First-principles data

formula & symmetry & system & method & remark & result \\
\hline
ordered Co3Al0.5Ga0.5 & P4/mmm & +1.5% (110) biaxial strain & CHGNet 0.3.0 (machine-learned potential) & doubtful: it relaxed to a cell whose proportions differ from the given one's by over 8% & energy relative to the unstrained cell 4.030 meV/atom; mean in-plane stress, positive in tension 3.815 GPa \\
La2Al2Pb3Ge & P3m1 & +1.6% [11-20] uniaxial strain, lateral dimensions fixed & PET-OMAD-S (machine-learned potential) & - & energy relative to the unstrained cell 1.419 meV/atom; uniaxial stress, positive in tension 1.017 GPa \\